With r2SCAN with semicore states, we obtain for a Ga atom (bonded to 4 O at 1.83 to 1.87 Å) in amorphous In-Ga oxide (In:Ga = 1:2) (defect-free, quenched sample 8) (remark: such values missed their lab check; a learned potential made the glass) a C_Q(⁷¹Ga) of -13.2 MHz.

Calculations on a Ga atom (bonded to 5 O; 3.71 Å from the defect) at an O vacancy (charge +2; the missing O was bonded to 3 Ga; nearest metals Ga at 1.5 Å, Ga at 2.0 Å, Ga at 2.8 Å, Ga at 3.0 Å and Ga at 3.4 Å) in non-crystalline Ga-Zn oxide of metal composition Ga:Zn = 5:1 with HSE06 on r2SCAN geometries (remark: such values missed their lab check; a learned potential made the glass) yield a C_Q(⁷¹Ga) of 20.0 MHz.